Simulation summary

AgBiZnO4 [Imma] by r2SCAN + SOC (remark: The undoped crystal's own electrons and holes change the coefficient by 10 μV/K or more up to 10²¹ per cm³ at 300 K, up to 10²¹ at 600 K and up to 10²¹ at 900 K, and the second set's often at heavier doping and lower temperature too. Those values, of which some even have their sign reversed, hang on the overlap, and on giving electrons and holes the same relaxation time. r2SCAN can close a real gap. HSE06 gives these bands a gap of 0.37 eV; The holes are so heavy that they may hop rather than move in bands, which the calculation assumes) => undoped Seebeck coefficient (300 K) -32 μV/K, undoped Seebeck coefficient (600 K) -59 μV/K, undoped Seebeck coefficient (900 K) -69 μV/K
YGaTe3 [Ama2] by r2SCAN + SOC (remark: The undoped crystal's own electrons and holes change the coefficient by 10 μV/K or more up to 10¹⁸ per cm³ at 600 K and up to 10¹⁹ at 900 K, and the second set's often at heavier doping and lower temperature too. Those values hang on the gap, and on giving electrons and holes the same relaxation time. r2SCAN usually makes a gap too narrow. HSE06 gives these bands a gap of 0.84 eV) => undoped Seebeck coefficient (c, 300 K) -161 μV/K, undoped Seebeck coefficient (c, 600 K) -125 μV/K, undoped Seebeck coefficient (c, 900 K) -155 μV/K